Calculated properties

hybrid DFT (HSE06) predicts that Sc2ZrIn (space group P4/mmm) has an elastic constant C13 of 65.73 GPa, an elastic constant C33 of 88.82 GPa, an elastic constant C44 of 82.56 GPa, a Poisson's ratio (Hill average) of 0.245, a longitudinal speed of sound in a polycrystal of 5.100 km/s and a transverse speed of sound in a polycrystal of 2.963 km/s.
DFT (r2SCAN) gives NiCo₂Al₃ (space group I4/mmm, #139) an elastic constant C13 of 130.9 GPa, an elastic constant C33 of 281.2 GPa, an elastic constant C44 of 148.8 GPa, a largest spin moment on one atom of 0.952 μB, a Poisson's ratio (Hill average) of 0.242 and a longitudinal speed of sound in a polycrystal of 7.247 km/s.
HSEsol+SOC gives ZrCdAl₂ (space group P4/mmm, #123) (on the lattice of ZrGaAl2) an elastic constant C13 of 79.75 GPa, an elastic constant C33 of 252.3 GPa, an elastic constant C44 of 90.34 GPa, a Poisson's ratio (Hill average) of 0.238, a longitudinal speed of sound in a polycrystal of 6.545 km/s and a transverse speed of sound in a polycrystal of 3.835 km/s.
vdW-DF3-opt2 gives Ba₂BiH (space group P4/nmm, #129) an elastic constant C13 of 11.63 GPa, an elastic constant C33 of 77.81 GPa, an elastic constant C44 of 14.83 GPa, a Poisson's ratio (Hill average) of 0.227, a longitudinal speed of sound in a polycrystal of 3.057 km/s and a transverse speed of sound in a polycrystal of 1.817 km/s.